DFT results

Formula; System; Functional; Remark; Initial-state In 1s binding-energy shift (relative to its element's mean in the defect-free film) [eV]; Initial-state In 1s binding-energy shift (relative to the same atom without the defect) [eV]
amorphous phase of InGaZnO4 (3 K/ps quench); "In atom (with a share of the trapped electrons; neighbours O at 2.13, 2.16, 2.20 and 2.32 Å; nearest metal Ga at 3.11 Å; 1.41 Å from the defect) at an O vacancy (charge 0; the missing O was bonded to 3 In and 1 Zn; nearest metals In at 1.4 Å, In at 2.0 Å, In at 2.7 Å, Zn at 2.7 Å and Ga at 3.1 Å)"; r²SCAN; "not checked against measurements; a learned potential made the glass; it may ionize in a larger cell; with the core hole its sign may differ"; 0.10; 0.37